Calculated properties

gaseous CCl2I, name: dichloroiodomethyl radical | ωB97X-D3(BJ) | C–Cl interatomic distance (central atom to ligand) 1.697 angstrom | distance between C and I 2.051 angstrom | angle subtended at C by two Cl atoms 117 degrees | angle between the C–Cl and C–I bonds 119 degrees
gaseous CCl2BrI, name: bromodichloroiodomethane | ωB97X-D3(BJ) | C–Cl interatomic distance (central atom to ligand) 1.756 angstrom | distance between C and Br 1.927 angstrom | distance between C and I 2.129 angstrom | angle between the C–Br and C–Cl bonds 109 degrees | angle between the C–Br and C–I bonds 109 degrees | angle subtended at C by two Cl atoms 110 degrees
intermediate of the gas-phase reaction WCl5 + Si(OCH3)(OSiH3)3 → W(OSi(OSiH3)3)Cl4 + CH3Cl, doublet, whose only reacting bonds are the old W-Cl and the new W-O; second reactant: a molecular model of a methoxy group; surface modeled: silica | ωB97X-D3(BJ) | d(C–Cl) for the bond formed by the reaction 3.65 angstrom | C-Cl Mayer bond order (bond formed by the reaction) 0.00
TS structure for the gas-phase reaction between HfCl4 and Si(OCH3)(OSiH3)3 forming Hf(OSi(OSiH3)3)Cl3 with loss of CH3Cl, singlet path; second reactant: a molecular model of a methoxy group; surface modeled: silica | ωB97X-D3(BJ) (remark: another of the model's groups binds in the highest saddle, which may lie too low) | interatomic distance R(C-Cl) of the incipient bond 2.53 angstrom | Mayer bond order (MBO) of the C–Cl bond being formed 0.38